| Formula | Case | Method | Remark | Result |
|---|---|---|---|---|
| pristine MgO (100) facet | surface Mg atom (bonded to 5 O, and to F of the adsorbate; level with the adsorbate-free surface's top heavy atom; one of 4 alike) beside intact adsorbed SiF4, surface concentration Γ = 0.71 nm⁻² | r2SCAN ΔSCF on r2SCAN+rVV10 geometries | its lab check passed, but had no case like this | ΔEB(Mg 2p3/2) relative to the substrate line 0.96 eV; initial-state contribution to the Mg 2p3/2 core-level shift relative to the substrate peak 0.66 eV; core-hole screening contribution to the Mg 2p3/2 BE shift relative to the substrate signal 0.30 eV |
| clean amorphous InGaZnO4 surface | Mg atom (bonded to 2 C, and to 2 O of the surface) of intact adsorbed MgCp2, surface concentration Γ = 0.86 nm⁻² | HSE06 ΔSCF on r2SCAN+rVV10 geometries | not checked against measurements; one small patch, and a learned potential made the glass; partly dissociated, with a bond stretched by over 18%; at best metastable, as a reacted form is lower | core-level Mg 2p3/2 binding-energy shift (relative to Mg bonded to 10 C in gaseous MgCp2) -0.36 eV |
| bare CoSi2(111), ending in a Si-Co-Si trilayer | Mg atom (bonded to 3 C, and to Co and Si of the surface) of intact adsorbed MgCp2, coverage 0.91 per nm² | PBEsol ΔSCF on r2SCAN+rVV10 geometries | not checked against measurements; partly dissociated, with a bond stretched by over 18% | core-level Mg 2p3/2 binding-energy shift (relative to Mg bonded to 10 C in gaseous MgCp2, after adding the adsorbate-free surface's work function) -0.91 eV |
| gaseous bis(ethylcyclopentadienyl)magnesium (Mg(EtCp)2) | Mg atom (bonded to 10 C), one molecule in free space | HSE06 ΔSCF on r2SCAN+rVV10 geometries | its lab check passed, but lacked some of these elements | core-level Mg 2p3/2 binding-energy shift (relative to Mg bonded to 10 C in gaseous MgCp2) -0.30 eV |
| α-cristobalite SiO2(101) surface with 4.9 single silanol groups per nm² | Mg atom (bonded to 10 C, and to O of the surface) of intact adsorbed Mg(EtCp)2, surface concentration Γ = 0.61 nm⁻² | HSE06 ΔSCF on r2SCAN+rVV10 geometries | not checked against measurements | core-level Mg 2p3/2 binding-energy shift (relative to Mg bonded to 10 C in gaseous Mg(EtCp)2) -0.27 eV |
| clean Cu(111) | Mg atom (in C5H5Mg; bonded to 5 C, and to 3 Cu of the surface) of reacted MgCp2 (split into C5H5Mg (on Cu) and C5H5 (on Cu)), surface concentration Γ = 1.14 nm⁻² | RPBE ΔSCF on r2SCAN+rVV10 geometries | not checked against measurements; other products may be lower | core-level Mg 2p3/2 binding-energy shift (relative to Mg bonded to 10 C in gaseous MgCp2, after adding the adsorbate-free surface's work function) -1.99 eV |